Calculated properties

* MnCoB (space group Pnma, orthorhombic): PBEsol (remark: not the ground state) net magnetization 0.37 μ_B/atom
* Cd4GeSiO8 (space group I-4): MACE-MPA-0 (machine-learned potential) atomic volume 14.7 Å^3/atom
* NaLaGe2O6 (space group I-42m): PBEsol electron effective mass 0.35 m_e
* LiSrVF6 (space group P-31c, trigonal): PBE+U enthalpy of formation -3.59 eV atom⁻¹